Task: estimate the r²SCAN result for Zr2AgAl [I4/mmm].
Answer: E<sub>f</sub> -0.2 eV per atom

Task: estimate the r²SCAN result for NaSiBO4 [P63].
Answer: E<sub>f</sub> -2.7 eV per atom

Task: estimate the r²SCAN result for Mn<sub>5</sub>Rh<sub>6</sub>In [Immm].
Answer: E<sub>f</sub> -0.4 eV per atom

Task: estimate the r²SCAN result for Ba<sub>2</sub>MgGa<sub>2</sub> [Immm].
Answer: E<sub>f</sub> -0.4 eV per atom

Task: estimate the r²SCAN result for PdCu<sub>14</sub>Al [Amm2].
Answer: E<sub>f</sub> -0.1 eV per atom

Task: estimate the r²SCAN result for Sr<sub>2</sub>Ca<sub>6</sub>IrAu [Fm-3m].
Answer: E<sub>f</sub> -0.3 eV per atom

Q: What does r²SCAN give for Rb<sub>3</sub>TlCr<sub>2</sub>O<sub>8</sub> [P-3m1]?
A: The E<sub>f</sub> is -2.0 eV per atom.

Q: What does r2SCAN+rVV10 give for C<sub>4</sub>H<sub>11</sub>NO<sub>2</sub>S [Pmn2<sub>1</sub>]?
A: The E<sub>f</sub> is -0.4 eV per atom.

Q: What does r²SCAN give for Ta8W2Mo [C2/m]?
A: The E<sub>f</sub> is -0.1 eV per atom.

Q: What does r2SCAN+U+rVV10 give for Rb<sub>3</sub>PbCr<sub>2</sub>Cl<sub>9</sub> [C2]?
A: The E<sub>f</sub> is -1.7 eV per atom.

Task: estimate the r2SCAN+rVV10 result for InTaI<sub>6</sub> [C2/m].
Answer: E<sub>f</sub> -0.5 eV per atom

Task: estimate the r2SCAN+U result for K<sub>2</sub>NpF<sub>8</sub> [I4/mmm].
Answer: E<sub>f</sub> -3.1 eV per atom

Task: estimate the r²SCAN result for LaPd<sub>3</sub>Si<sub>2</sub> [C2/m].
Answer: E<sub>f</sub> -0.9 eV per atom

Q: What does r²SCAN give for Hf<sub>4</sub>WIn<sub>3</sub> [P4/mmm]?
A: The E<sub>f</sub> is -0.2 eV per atom.

Task: estimate the r²SCAN result for Fe2NiIr3 [Cmmm].
Answer: E<sub>f</sub> -0.1 eV per atom

Q: What does r2SCAN+U give for Ba3ZnW2O9 [C2]?
A: The E<sub>f</sub> is -2.6 eV per atom.